Calculated properties

crystal & symmetry & system & theory & remark & surface formation energy [J m⁻²] \\
\hline
Cr$_{2}$C(10$\bar{1}$0) surface & P$\bar{3}$m1, #164 & 7.3 Å thick layer & PBEsol & doubtful & 3.31 \\
rock-salt BaTe & Fm-3m & (110) surface, 9.8 Å film & SevenNet-0 (machine-learned potential) & - & 0.37 \\
marcasite FeTe2 & Pnnm & (010) surface, 18.5 Å film & r2SCAN & doubtful: it includes the strain energy of another functional's geometry & 0.95 \\
half-Heusler ScAuSn & F-43m & (110) surface, 6.9 Å film & PBE & - & 1.25 \\